DFT results

With DFT (r2SCAN), we obtain for the (0001) face of AlCaH24Ir2ReY4 (P3m1) (remark: may be polar) a γ_surf of 0.8 J m⁻².
Calculations on Hg2WO4 (C2/c) (temperature: 300) with r²SCAN+U+rVV10 yield a lattice thermal conductivity along the c axis at 300 K (BTE, r2SCAN+U) of 2.61 W/(m K).
With r²SCAN's bands fitted to HSE06's (with spin-orbit coupling), we obtain for TlSe-type thallium indium sulfide (I4/mcm) (temperature: 600, bands: hse06, carriers: electrons, doping: 19) an input bandgap (HSE06+SOC) of 1.28 eV.
Calculations on S14Se10Te6W15 (P-6) (gap: HSE06, wavelength: 589, thickness: 500) with r²SCAN+rVV10 with independent particles and HSE06's gap, at long wavelengths yield a n(0) (IPA) of 3.46 and a Δn(ω→0) in the IPA of 0.777.